Computed values

Compound, Symmetry, System, Theory, "300 K resistivity of 8-nm-wide square nanowires from r2SCAN, corrected for spin-orbit interaction where applicable [μΩ·cm]"
BeTiB, P6_3/mmc, spin-orbit: if heavy, r²SCAN, 23.5
tetragonal CrB, I41/amd, spin-orbit: if heavy, r²SCAN, 22.6